DFT results

Crystal  System  Theory  Centre-to-ligand Si–F distance [Å]  Si–S separation [Å]  Angle between two Si–F bonds [°]  Smallest F–Si–S valence angle [°]  Widest angle at silicon between Si–F and Si–S bonds [°]
gaseous SiF3(StBu)⁺  doublet, cation of: (tert-butanethiolato)trifluorosilane  ωB97X-D3(BJ)  1.558  2.204  113  104  107